DFT results

[PET-MAD-S 1.6 (machine-learned potential)] AgBaCuSi in R3m: minimum optical phonon frequency ω_min at the Γ point (imaginary modes negative) = 73.27 1/cm
[hybrid DFT (HSE06)] Au4CuNi in P4/mmm: minimum optical phonon frequency ω_min at the Γ point (imaginary modes negative) = 57.77 1/cm
[DFT (LDA)] CO2 in Pa-3: minimum optical phonon frequency ω_min at the Γ point (imaginary modes negative) = 81.05 1/cm
[vdW-DF2] As2Ga3InP2 in P3m1, pressurized to 2 GPa: minimum optical phonon frequency ω_min at the Γ point (imaginary modes negative) = 40.66 1/cm